* hexagonal TiPdGe in P-62m, No. 189, Pb$_\text{Ge}$ (next to 6 Pd and 3 Ti), doped with 16.7% lead: PBEsol (remark: doubtful: the average over energy may be far from the value at the Fermi level itself, and can even change the other way) density of states within about 0.4 eV of the Fermi energy 0.646 states/eV per atom
* 1T-platinum(IV) selenide in P-3m1, No. 164, Fe$_\text{Pt}$, site fraction 1/9: vdW-DF-cx (remark: doubtful: it includes the strain energy of another functional's geometry) ΔE$_{sub}$ 0.34 eV
* monoclinic MgCd$_{4}$S$_{3}$Se$_{2}$ in Cm, No. 8, Hg$_\text{Cd}$ (site 4 of 4), site fraction 1/16: PBEsol (remark: doubtful: it relaxed to a cell whose proportions differ from the given one's by over 8%) ΔE$_{sub}$ 0.87 eV
* tetragonal Ta$_{2}$Al in I4/mcm, No. 140: LDA (remark: doubtful: it includes the strain energy of another functional's geometry) E$_{f}$ -0.11 eV atom⁻¹ [observed: Ta2Al (P42/mnm): formation enthalpy -34.2 kJ/mol (298 K, Knudsen effusion mass spectrometry)]